First-principles data

compound, space group, method, remark, net moment [μB per atom]
KPt2, "P6/mmm, No. 191", GGA-PBE, -, 0.3
PbSbO2Cl, "I4mm, No. 107", rev-vdW-DF2, -, 0.0
Be71Cd, "P-62m, No. 189", r²SCAN, -, 0.0
Rh3Sn3Ge4, "Im-3m, No. 229", r²SCAN, -, 0.0
NiAs-type RhBi, "P6_3/mmc, No. 194", GGA-PBE, -, 0.0
Th2TlCN, "I-4m2, No. 119", r²SCAN, -, 0.0
rock-salt AgCl, -, r²SCAN, -, 0.0
C40 MoSi2, -, r²SCAN, -, 0.0
Nd2PO2Cl, "P2_1/m, No. 11", r²SCAN, 4f moments left out, 0.0
Ru2Si, "Pnma, No. 62", r²SCAN, -, 0.0
olivine-type Ca2SiS4, -, r²SCAN, -, 0.0
RbLiIn2O4, "R3m, No. 160", r²SCAN, -, 0.0
AcPd2Pb, Fm-3m, r2SCAN+rVV10, -, 0.0
BaB4O7, "Pmn2_1, No. 31", r²SCAN, -, 0.0
Os3IrB4, "Pmm2, No. 25", r²SCAN, -, 0.0
ZrAu2Hg, "Fm-3m, No. 225", r²SCAN, -, 0.0